DFT results

gaseous Y(SH)3⁺, doublet, cation of: tris(sulfanyl)yttrium; ωB97X-D3(BJ); shortest Y-S distance (center to ligand) 2.451 Å; longest Y-S distance (center to ligand) 2.584 Å; smallest S-Y-S angle 67 degrees; largest S-Y-S angle 108 degrees